DFT results

formula  symmetry  functional  average distance from the Fe site to the atoms in its nearest-neighbour shell [angstrom]
Fe₄B₃  C2/c, monoclinic  PBEsol  2.094